Calculated properties

NaAuF4 (I4/mcm), under biaxial strain of +2% in the (110) plane, other dimensions fixed
functional: GGA-PBE
mean NN distance: 2.064 Å
shortest Na–X distance (X in the first shell): 2.550 Å
maximum first-shell bond length around sodium: 2.571 Å